Calculated properties

PbZnSe2 (space group Pmn21), on the lattice of HgZnSe2 | evGW@r2SCAN (remark: doubtful: a control may not isolate what it is meant to, or may not be quite as described) | calculated energy band gap: 1.07 eV